Ir2SiO7 [P2221] was studied in r2SCAN+rVV10, where its calculated density equals 7.78 g/cm3, its E_coh equals 5.44 eV atom⁻¹ and its total DOS at the Fermi energy equals 0.376 per eV per atom. monoclinic CuAl₂Sn₂P₅ [#5] was studied in r2SCAN+rVV10, where its calculated density equals 3.93 g/cm3, its decomposition energy (negative if stable) equals 6 meV/atom and its E_coh equals 3.99 eV atom⁻¹. CsMgAlF6 [Imma] was studied in DFT (r2SCAN), where its calculated density equals 3.90 g/cm3, its decomposition energy (negative if stable) equals -43 meV/atom and its E_coh equals 5.01 eV atom⁻¹. Ag4NiTe4 [P-1] was studied in r2SCAN+rVV10, where its calculated density equals 8.08 g/cm3, its decomposition energy (negative if stable) equals 49 meV/atom, its E_coh equals 3.15 eV atom⁻¹ and its total DOS at the Fermi energy equals 0.21 per eV per atom.